Simulation summary

r²SCAN+rVV10 gives Zr3VTe8 (C2/m) an avg. Bader charge (Zr) of 1.74 e, an avg. Bader charge (V) of 1.17 e and an avg. Bader charge (Te) of -0.80 e.

r2SCAN predicts that Mo₂Zr₄C₃P₃ (#15) has a number of 4d electrons per zirconium atom in filled states of 2.9, a number of 4d electrons per molybdenum atom in filled states of 5.1, an EF-referenced center of mass of the occupied Mo 4d partial DOS of -3.44 eV, a number of 2p electrons per carbon atom in filled states of 3.2, an EF-referenced center of mass of the occupied C 2p partial DOS of -4.02 eV and a number of 3p electrons per phosphorus atom in filled states of 3.7.

r²SCAN+rVV10 predicts that Mo₂CrTe₄Se₂ (#160) (remark: metallic, and in good metals electrons carry most of the heat) has a K/G of 1.59, a longitudinal wave speed cL of 3.35 km s⁻¹, a transverse sound velocity of 1.96 km s⁻¹, a mean sound velocity vm of 2.17 km s⁻¹, a characteristic Debye temperature Θ of 225 K and a minimum lattice contribution to the thermal conductivity of 0.49 W/m·K.

r2SCAN predicts that GaZn₄Cu (#140) has a formation energy of 0.0 eV per atom.

HSE06 gives Pb₂Mg₂Rb₃Cs (#6) a calculated band gap of 0.1 eV.

r2SCAN predicts that NbZr₃Y₃N₈ (#166) has a single-crystal elastic constant C11 of 399 GPa, a single-crystal elastic constant C12 of 105 GPa, a single-crystal elastic constant C13 of 105 GPa, a single-crystal elastic constant C33 of 384 GPa, a single-crystal elastic constant C44 of 141 GPa and a single-crystal elastic constant C14 of -11.9 GPa.

r2SCAN gives PtNi₂ (#12) an avg. Bader charge (Ni) of 0.23 e and an avg. Bader charge (Pt) of -0.46 e.

HSE06 + spin-orbit coupling gives Cu₃AsSe₂S₂ (#5) a conduction-band effective mass along the lightest axis of 0.34 m_e, a maximum electron effective mass m*e,max over all directions of 0.47 m_e, a density of states effective mass for electrons of 0.58 m_e, a conduction-band effective DOS at 300 K of 1.1e+19 cm^-3, an effective hole mass of 0.58 m_e and a smallest principal hole effective mass of 0.39 m_e.